fluorine incorporated in place of oxygen in a low-density amorphous InGaZnO4 network (mass density 4.75 g/cm³), site mean, E_F set to the CBM, μ values = ½E(F2) and ½E(O2) / HSE06 (relaxed in HSE06) (remark: a learned potential made the glass; not checked against measurements) / formation energy at charge +1 -0.55 eV
quartz (SiO2) (P3221, no. 154), complex of a carbon-for-oxygen substitution and an arsenic-for-silicon substitution, q = 0, S = 1/2, approximately C1 symmetry / DD-PBE0 on HSE06 geometries / total net spin on arsenic atoms 0.02 electrons / total net spin on carbon atoms 0.75 electrons / total net spin on oxygen atoms 0.20 electrons / total net spin on silicon atoms 0.04 electrons